1. Mg-for-Al substitution at the (211) twin boundary in θ-CuAl2, solute on the Al site 1.3 Å away from the interface plane, boundary area of 0.74 nm² per solute atom: r²SCAN (remark: not checked against measurements) solute segregation energy, referenced to a substitutional site in bulk CuAl2 (negative values favour segregation) -0.11 eV
2. Ru_Al at the Al-terminated θ-CuAl2(001)/O-terminated α-quartz SiO2(0001) coincidence interface, Al replaced by a solute atom 1.8 Å from the interface, coverage one solute per 1.08 nm², 3 and 5 surface cells matched, relative rotation 15°, SiO2 strained 3.5% and -0.4%: r²SCAN (remark: not checked against measurements; an idealized interface, with no sites tried inside the SiO2; the partner has distorted; a lower, rearranged form isn't counted; may depend strongly on the coverage; the solute relaxes over 1 Å off that site) solute segregation energy, referenced to a substitutional site in bulk CuAl2 (negative values favour segregation) -0.47 eV
3. Sn substituting for Al at the coincidence interface of Al-terminated θ-CuAl2(001) with two sheets of graphene, substituting on the most compressed Al site, one solute atom per 1.08 nm², matched at 3:20 surface cells, rotated by 15°, graphene strained by 3.5% and -0.4%: r2SCAN+rVV10 (remark: not checked against measurements; an idealized interface, with no sites tried inside the graphene) solute segregation energy, referenced to a substitutional site in bulk CuAl2 (negative values favour segregation) 0.15 eV